With r2SCAN, we obtain for substitutional Ga on the Ge site in CuGeAsS (#160) (1 in 13) a substitution energy of -0.93 eV.